Formula, Space group, Functional, Volume [Å³/atom]
baria, "F4̄3m, cubic", WC, 25.6